| Formula | Space group | System | Method | Harmonic average of the effective mass of holes over crystal directions [m₀] |
|---|---|---|---|---|
| ZnPb<sub>2</sub>MgS<sub>4</sub> | I-4 | under an applied pressure of 3 GPa | PBEsol | 1.356 |